With revTPSS, we obtain for a neutral Ti-on-Pd antisite in TiPdGe in P-6m2 (36-atom cell) an electronic density of states near the Fermi level (within about 0.4 eV) of 0.691 states/eV per atom.
With r2SCAN+rVV10, we obtain for Li on the Ta site in Ta$_2$AlC MAX phase in P6$_3$/mmc (1 in every 16 substituted) an electronic density of states near the Fermi level (within about 0.4 eV) of 0.282 states/eV per atom.
Calculations on a neutral Pd interstitial in PtPd$_3$Te$_8$ in C2/m (cell size N$_{atoms}$ = 36) with HISS yield an electronic density of states near the Fermi level (within about 0.4 eV) of 0.352 states/eV per atom.
With DFT (PBEsol), we obtain for a neutral missing N atom in SrNi$_2$Si$_2$N in I4/mmm (cell size N$_{atoms}$ = 30) an electronic density of states near the Fermi level (within about 0.4 eV) of 0.441 states/eV per atom.
With hybrid DFT (HSE06), we obtain for ZrNi$_4$Cu in F$\bar{4}$3m an electronic density of states near the Fermi level (within about 0.4 eV) of 0.398 states/eV per atom.
With OFR2, we obtain for VNi$_2$Si$_3$ in R3m an electronic density of states near the Fermi level (within about 0.4 eV) of 0.521 states/eV per atom.
With TM, we obtain for NbSnS$_2$Se$_2$ in P$\bar{1}$ an electronic density of states near the Fermi level (within about 0.4 eV) of 0.384 states/eV per atom.
With hybrid DFT (HSE06), we obtain for a neutral Sc vacancy (site 2 of 3) in Sc5AuAl4 in P4/mmm (40-atom cell) an electronic density of states near the Fermi level (within about 0.4 eV) of 0.429 states/eV per atom.
With DFT (LDA), we obtain for Pt$_2$Si$_3$ in P6$_3$/mmc an electronic density of states near the Fermi level (within about 0.4 eV) of 0.289 states/eV per atom.
With GAM, we obtain for SnSi$_3$ in Pm an electronic density of states near the Fermi level (within about 0.4 eV) of 0.112 states/eV per atom.
Calculations on Li on the Ga site (9-fold site) in LaPt$_6$Ga$_4$ in P$\bar{6}$m2 (1 in every 12 substituted) with DFT (r2SCAN) yield an electronic density of states near the Fermi level (within about 0.4 eV) of 0.380 states/eV per atom.
Calculations on a neutral N-on-C antisite (next to 3 Hf and 3 V) in Hf$_5$VC$_2$N$_4$ in P3m1 (cell size N$_{atoms}$ = 48) with r2SCAN+D3(BJ)-ATM (remark: doubtful: the cells may differ in a second way, such as a distortion that only some of them made, so their differences needn't come from the stated change) yield an electronic density of states near the Fermi level (within about 0.4 eV) of 0.273 states/eV per atom.
Calculations on a neutral missing Sb atom (site 2 of 2) in MnPd$_{12}$Sb$_3$ in P4/mmm (cell size N$_{atoms}$ = 32) with DFT (r2SCAN) yield an electronic density of states near the Fermi level (within about 0.4 eV) of 0.568 states/eV per atom, a spin polarization around the Fermi energy of -3.26 %, a total spin moment m$_s$ of the cell of 10.3 Bohr magnetons and a maximum spin magnetic moment on a single atom of 4.206 Bohr magnetons.
Calculations on Sb on the Sn site in MgRuIrSn in F$\bar{4}$3m (dopant: Sb, 12.5%) with DFT (r2SCAN) yield an electronic density of states near the Fermi level (within about 0.4 eV) of 0.325 states/eV per atom.
Calculations on Y on the Ca site in Ca$_6$VO$_8$ in Fm$\bar{3}$m (1 in every 12 substituted) with OFR2 (remark: doubtful: the average over energy may be far from the value at the Fermi level itself, and can even change the other way) yield an electronic density of states near the Fermi level (within about 0.4 eV) of 0.167 states/eV per atom.
With r2SCAN+SOC, we obtain for W on the Hf site in Ti$_3$Hf$_2$C$_2$N$_3$ in R$\bar{3}$m (1 in every 8 substituted) an electronic density of states near the Fermi level (within about 0.4 eV) of 0.329 states/eV per atom.
With DFT (r2SCAN), we obtain for a neutral Tb vacancy in TbCo3B2 in P6/mmm (36-atom cell) an electronic density of states near the Fermi level (within about 0.4 eV) of 0.690 states/eV per atom, a spin polarization around the Fermi energy of -40.41 %, a total spin moment m$_s$ of the cell of 36.88 Bohr magnetons and a maximum spin magnetic moment on a single atom of 5.909 Bohr magnetons.
With DFT (r2SCAN), we obtain for a neutral missing Cu atom (next to 4 Cu, 4 Ga and 4 Pd) in Pd$_3$Cu$_3$Ga$_2$ in Pmmm (cell size N$_{atoms}$ = 32) an electronic density of states near the Fermi level (within about 0.4 eV) of 0.277 states/eV per atom.
With DFT (PBEsol), we obtain for Bi on the Pt site in L12 PtNi$_3$ (1 in every 8 substituted) an electronic density of states near the Fermi level (within about 0.4 eV) of 1.543 states/eV per atom, a spin polarization around the Fermi energy of -44.85 % and a maximum spin magnetic moment on a single atom of 0.636 Bohr magnetons.
With hybrid DFT (HSE06), we obtain for TaW2Mo5 in P42/mmc an electronic density of states near the Fermi level (within about 0.4 eV) of 0.374 states/eV per atom.
With DFT (LDA), we obtain for a neutral W-on-S antisite in TaW$_3$S$_2$Se$_6$ in Pmm2 (cell size N$_{atoms}$ = 24) an electronic density of states near the Fermi level (within about 0.4 eV) of 0.141 states/eV per atom.
Calculations on a neutral Zn vacancy in La5Ag2Zn in I4/mcm (32-atom cell) with hybrid DFT (HSE06) yield an electronic density of states near the Fermi level (within about 0.4 eV) of 0.930 states/eV per atom.
Calculations on Ga substituting for Al (site 1 of 2) in Nb12MoAl3 in Pmmm (1 in 6) with DFT (r2SCAN) yield an electronic density of states near the Fermi level (within about 0.4 eV) of 0.947 states/eV per atom.
Calculations on a neutral missing Rh atom in Rh$_6$SnSb in Fm$\bar{3}$m (cell size N$_{atoms}$ = 32) with optB88-vdW yield an electronic density of states near the Fermi level (within about 0.4 eV) of 1.053 states/eV per atom.
Calculations on β-MoGe2 in I4/mmm with r2SCAN+rVV10 yield an electronic density of states near the Fermi level (within about 0.4 eV) of 0.197 states/eV per atom.
With r2SCAN+rVV10, we obtain for a neutral Cr-on-Ca antisite in Ca$_2$Cr$_3$O$_8$ in C2/m (cell size N$_{atoms}$ = 26) an electronic density of states near the Fermi level (within about 0.4 eV) of 0.361 states/eV per atom, a spin polarization around the Fermi energy of 100 %, a total spin moment m$_s$ of the cell of 16 Bohr magnetons and a maximum spin magnetic moment on a single atom of 2.447 Bohr magnetons.
Calculations on vanadium on the Mn site in L12 MnNi$_3$ in Pm$\bar{3}$m (1 in every 8 substituted) with optPBE-vdW yield an electronic density of states near the Fermi level (within about 0.4 eV) of 1.049 states/eV per atom, a spin polarization around the Fermi energy of 9.77 % and a maximum spin magnetic moment on a single atom of 3.274 Bohr magnetons.
Calculations on S on the Te site (site 1 of 2) in mitrofanovite Pt$_3$Te$_4$ in R$\bar{3}$m (1 in every 16 substituted) with DFT (PBEsol) yield an electronic density of states near the Fermi level (within about 0.4 eV) of 0.334 states/eV per atom.
Calculations on a neutral Zn-on-Ti antisite (site 2 of 3) in Ti$_5$MoZn$_4$ in P4/mmm (cell size N$_{atoms}$ = 40) with r2SCAN+rVV10+SOC yield an electronic density of states near the Fermi level (within about 0.4 eV) of 0.777 states/eV per atom.
Calculations on a neutral Ti-on-Nb antisite in TiNb$_2$Zn$_6$ in P6/mmm (cell size N$_{atoms}$ = 27) with OFR2 yield an electronic density of states near the Fermi level (within about 0.4 eV) of 0.626 states/eV per atom.
Calculations on a neutral Rh-on-Pd antisite in RuRh6Pd in P4/mmm (32-atom cell) with LDA (VWN) yield an electronic density of states near the Fermi level (within about 0.4 eV) of 1.258 states/eV per atom.
With OFR2, we obtain for Cl on the Se site (site 1 of 3) in Ag$_3$BiSe$_4$ in Pmn2$_1$ (1 in every 16 substituted) an electronic density of states near the Fermi level (within about 0.4 eV) of 0.548 states/eV per atom.